Task: estimate the LDA result for monoclinic Ba2Y2O5 [P2_1/c].
Answer: average electron effective mass 0.48 m0

Q: What does PBEsol give for monoclinic GeO2 (germanium dioxide) [P2_1]?
A: The average electron effective mass is 0.48 m0.

Task: estimate the TPSS result for 3R-ScCuO2 (biaxially strained by +4.5% in the (0001) plane, cell otherwise fixed).
Answer: average electron effective mass 0.81 m0

Task: estimate the PBEsol result for cubic ScAuLiAl [F-43m].
Answer: average electron effective mass 0.83 m0

Q: What does r²SCAN give for GaAl5P4Sb2 [Cm]?
A: The average electron effective mass is 0.35 m0.

Q: What does PBEsol give for tetragonal CaC4O4 (calcium squarate) [I4_1/amd] (-1.6% uniaxial strain parallel to [100])?
A: The average electron effective mass is 2.10 m0.

Task: estimate the WC result for tetragonal FrLiHgSe2 [I-4m2].
Answer: average electron effective mass 0.11 m0

Task: estimate the r2SCAN+rVV10 result for montroydite (HgO) [Pnma] (+0.75% uniaxial strain along [100]).
Answer: average electron effective mass 1.18 m0